{"compound": "Ba4 F1 N2", "space_group": "No. 166", "system": "substitutional As impurity at the N site (AsN), 1 of 8 replaced", "method": "r2SCAN+rVV10", "DOS near EF (about ±0.4 eV) [states/eV per atom]": 0.261}
{"compound": "K2Li4AsSb", "space_group": "Pmm2", "system": "Ge substituting for Sb, 1 in 4", "method": "r2SCAN meta-GGA", "theoretical max. energy gap near EF [eV]": 0.400, "theoretical energy of the lowest unoccupied state relative to the highest occupied state [eV]": 0.329}
{"compound": "potassium silver titanium selenide K2Ag2TiSe4", "space_group": "No. 21", "system": "neutral vacancy on the Ti sublattice (VTi), 36-atom supercell, elemental reference states", "method": "r2SCAN meta-GGA", "energy of formation [eV]": 7.09}
{"compound": "Ta-Co-Al compound TaCo2Al", "space_group": "No. 225", "system": "(110) slab, film 6.2 angstroms in thickness", "method": "DFT (PBEsol)", "electron work function [eV]": 4.60}
{"compound": "cerium ruthenium silicide CeRuSi3", "space_group": "No. 107", "method": "DFT (PBEsol)", "heat of formation [eV atom⁻¹]": -0.75}
{"compound": "Fe3Co2Ni", "space_group": "P3m1", "system": "(11-20) surface, 4.9 Å film", "method": "DFT (PBEsol)", "remark": "not the ground state", "net magnetization [μB/atom]": 2.04}
{"compound": "yttrium tungsten carbide YWC2", "space_group": "No. 62", "system": "(110) slab, film 7.2 angstroms in thickness", "method": "DFT-LDA", "remark": "doubtful: it includes the strain energy of another functional's geometry", "surface energy γ [J/m2]": 2.75}
{"compound": "strontium tin oxide Sr2Sn3O8", "space_group": "No. 12", "system": "(110) slab, film 11.1 angstroms in thickness", "method": "HSE06 hybrid DFT", "electron affinity χ [eV]": 2.86}
{"compound": "lanthanum gold silicide La3Au2Si4", "space_group": "No. 12", "system": "(010) slab, film 8.5 angstroms in thickness", "method": "r2SCAN meta-GGA", "DOS near EF (about ±0.2 eV) [states/eV per atom]": 0.387}
{"compound": "NiCu2Al", "space_group": "I4/mmm", "system": "(100) surface, 7.0 Å film", "method": "HSE06 hybrid DFT", "electron work function [eV]": 4.44}
{"compound": "Fe-Ir-Pt compound FeIr6Pt", "space_group": "No. 123", "system": "neutral vacancy on the Ir sublattice (VIr) (next to 2 Fe, 8 Ir and 2 Pt), 32 atoms per supercell", "method": "r2SCAN meta-GGA", "remark": "doubtful", "net magnetic moment of the simulation cell (spin only) [μB]": 13.14}
{"compound": "sodium lead iridium hydride NaPbIrH6", "space_group": "No. 216", "system": "(110) slab, film 10.4 angstroms in thickness", "method": "r2SCAN meta-GGA", "ionisation energy [eV]": 5.04}